{"formula": "In diffusion along the Σ7 (21-30)[0001] symmetric tilt grain boundary in hcp Ru", "xc": "DFT (r2SCAN)", "remark": "this method missed its lab check", "In–V pair migration energy along [0001] (Ru sites) [eV]": 2.58, "E_m of the In interstitial/interstitialcy along [0001] [eV]": 3.31}